Simulation summary

GGA-PBEsol run on tetragonal Zr₃AgZn₂ [P4/mmm, tetragonal], neutral zirconium-site vacancy (8-fold site), 24-atom cell, μ_i = μ_i(pure element) finished: E_f = 1.9 eV